DFT results

| crystal | symmetry | case | method | remark | result | measured |
|---|---|---|---|---|---|---|
| Mg2AsI | R-3m, #166 | - | r2SCAN+rVV10 | - | electron band mass 0.47 m0 | - |
| LuLi3K2O4 | P-1, #2 | - | HSE06 | - | computed band gap 4.90 eV | - |
| K2Lu3O13P3 | P63/m, #176 | - | r2SCAN, of the electrons alone, at long wavelengths | - | refractive index 1.738; Δn 0.060 | - |
| Al2Sr3Ge4 | C2/m, #12 | - | r2SCAN | - | magnetization M 0.00 μ_B/atom | - |
| LaC6 | P6/mmm | - | PBEsol | - | heat of formation -0.16 eV/atom | - |
| AlTc2B2 | P4/mbm, #127 | - | PBEsol | - | density ρ 7.95 g/cc; density of states at the Fermi energy 0.51 per eV per atom | - |
| K3Be4P5O18 | P21212, #18 | - | r2SCAN, of the electrons alone, at long wavelengths | - | Δn 0.010; refractive index 1.493 | - |
| BS4 | I41/amd | - | r2SCAN+rVV10 | the magnetic order is undecided | maximum atomic magnetic moment μ_max 0.09 μ_B; saturation magnetisation μ_0M_s 0.08 T; absolute value of the spin polarization at EF 11 %; E(lowest non-FM order) − E(FM) 0.0 meV per magnetic atom | - |
| PdCuTlSe5 | P21/m, #11 | - | HSE06 | - | computed minimum direct band gap 1.53 eV | - |
| TlSrSb | Pnma, #62 | - | r2SCAN+rVV10 | - | density ρ 6.98 g/cc; cohesive energy Ec 3.11 eV/atom; density of states at the Fermi energy 0.021 per eV per atom | - |
| ZnHgAsO4 | P-1, #2 | - | r2SCAN+rVV10 | - | heat of formation -1.29 eV/atom | - |
| IrMg2H7 | Fm-3m, #225 | - | r2SCAN | - | computed band gap 2.55 eV | - |
| SnHgDy2 | Fm-3m, #225 | - | r2SCAN | - | heat of formation -0.64 eV/atom | - |
| Al2Pt2NiSr | Cmmm, #65 | - | PBE | - | magnetization M 0.00 μ_B/atom | - |
| HfBa3O5 | P4/mmm, #123 | - | the Bethe-Salpeter equation (on r2SCAN's bands) | - | BSE-calculated electron–hole binding energy of the lowest-lying spin-singlet exciton 0.549 eV; E(first bright exciton) − E(S1) 0.000 meV; total oscillator strength f_tot of the first bright exciton 0.41 per nm³; singlet–triplet energy gap ΔEST 46.7 meV | - |
| Mo3Ti2S10 | P3m1, #156 | - | r2SCAN | - | plasmonic quality factor −ε1/ε2 at 633 nm 0.00; R at 633 nm 32 %; visible light transmission (VLT) at 10 nm film thickness 45 %; reflectance contrast between polarisations at 633 nm 9 points; CIELAB a* − b* 11 | - |
| ordered Na0.25Li0.75I | Pca21, #29 | - | r2SCAN | - | average volume per atom 35.3 A^3/atom | - |
| CsCl-type TlBr | Pm-3m, #221 | - | r2SCAN+rVV10 | - | density ρ 7.68 g/cc; formation energy with respect to competing phases -204 meV atom⁻¹; cohesive energy Ec 2.87 eV/atom | density = 7.57 g/cm³ (single crystal, 293 K), cohesive energy = 111.5 kcal/mol (CsCl type) |
| HgCaO2 | R-3m, #166 | - | r2SCAN+rVV10 | - | magnetization M 0.00 μ_B/atom | - |
| NaBO2 | R-3c | - | PBEsol | - | computed minimum direct band gap 4.14 eV | - |
| BiTl5Ge2I12 | R3, #146 | - | HSE06 with spin-orbit coupling | - | αR (CBM, HSE06) 0.60 eV Å; fraction of the CBM spin texture along a single axis (HSE06) 41 %; HSE06-calculated overall uniaxial share of spin polarisation at the conduction band edge 39 %; valley splitting at the valence band maximum (HSE06) 0.000 meV; HSE06+SOC band gap indirectness (E_dir − Eg) 0.01 eV | - |
| HgCa2F6 | P-3m1, #164 | temperature: 300 | Boltzmann equation in PET-MAD, on a structure that the potential relaxed and DFT didn't | - | fractional contribution of the wave-like channel to κph at room temperature from the BTE using a machine-learning potential (MLP) 26 %; 4ph share of the total scattering rate of heat-carrying phonons at room temperature (phonon BTE with an ML potential) 9 %; Λ50 at room temperature (phonon BTE, MLIP) 4.3 nm | - |
| Al2MgSi2 | P-3m1, #164 | - | linear response in PBEsol | - | electron-phonon coupling constant λ 0.39 | - |
| AcGe | Cmcm, #63 | - | r2SCAN | - | heat of formation -0.79 eV/atom | - |